First-principles data

Crystal & Theory & Smallest cross-interface atomic separation [Å] & Interfacial dipole energy [eV] \\
\hline
fcc Ag(100)/chalcopyrite CuBS$_2$(110) junction & r2SCAN+rVV10 & 2.56 & -0.0570 \\